First-principles data

At the GGA-PBEsol level, orthorhombic Ta3NbRu2 (Amm2) shows a Hill-averaged shear modulus G_H of 70.52 GPa, an E_VRH of 193.3 GPa, a maximum phonon frequency at Γ (simulation cell) of 230.6 cm^-1, a mixing energy relative to Ta2Ru and Nb2Ru in the I4/mmm structure of -1.696 meV/atom, a VRH Poisson's ratio of 0.370 and a v_L (polycrystal) of 4.891 km s⁻¹. At the TASK level, the (11-20) surface of LiLuTe2 (P-3m1) (4.2 Å film) shows an IP of 6.06 eV. At the N12-SX level, a nitrogen substitutional on oxygen (N_{O}) in rhombohedral SrLa2RuO6 (R-3) (1-in-24 replacement) (remark: doubtful: the run may have ended in a false, metastable or unconverged electronic or spin state) shows a theoretical max. energy gap near E_F of 1.551 eV, a theoretical occupied-unoccupied gap of 1.551 eV, a net spin magnetisation per cell of 7 Bohr magnetons and a largest local magnetic moment (spin contribution) of 1.587 Bohr magnetons. At the GGA-PBEsol level, the orthorhombic MgPd2(001) surface (Pnma) (4.1-Å-thick slab) shows a work function φ of 4.05 eV. At the BEEF-vdW level, the cubic CuSn2(111) surface (Fm-3m) (11.1-Å-thick slab) shows a work function φ of 4.29 eV. At the PET-OMat-S (machine-learned potential) level, orthorhombic FeCoB2 (Amm2) shows a volume per atom of 7.9 Å³/atom. According to r²SCAN, the tetragonal Zr2Sn(110) surface (I4/mmm) (13.1-Å-thick slab) has a theoretical bandgap of 0.00 eV. According to HSE06, a sheet of Ca2MnI6 (R-3) (1 layer) has an IP of 7.05 eV. According to GGA-PBEsol, orthorhombic V5Ge (Cmmm) has a N(E) within ~0.2 eV of E_F of 0.911 states/eV per atom. According to MS-B86bl, the monoclinic KAg3Te2(110) surface (C2/m) (13.0-Å-thick slab) has a conduction band minimum below the vacuum level of 3.08 eV. According to GGA-PBEsol, monoclinic Ag2BiO3 (Pc) has a Hill-averaged shear modulus G_H of 15.91 GPa, an E_VRH of 45.51 GPa, a VRH Poisson's ratio of 0.431, a v_L (polycrystal) of 3.869 km s⁻¹, a polycrystalline shear wave velocity of 1.350 km s⁻¹ and an elastic-constant Debye temperature T_D of 185.3 K. At the HISS level, a (001)-oriented surface of spodumene (LiAlSi2O6) (4.9-Å-thick slab) (remark: doubtful: it includes the strain energy of another functional's geometry) shows a surface energy γ of 1.62 J m⁻². According to PET-OMat-S (machine-learned potential), tetragonal Nb5Mo4Al (P4/mmm) has a volume per atom of 17.0 Å³/atom. According to HSE06, the (001) surface of PBr5 (Pbcm) (8.4 Å film) has a conduction band minimum below the vacuum level of 4.05 eV. At the r2SCAN+SOC level, the rhombohedral BaHfAs2(11-20) surface (R-3m) (4.0-Å-thick slab) shows a conduction band minimum below the vacuum level of 2.68 eV. At the LDA level, a neutral Cu vacancy in Na2CuAs (Cmcm) (32-atom cell, from the pure elements) (remark: doubtful: it includes the strain energy of another functional's geometry) shows a defect formation enthalpy ΔH_f of 1.00 eV.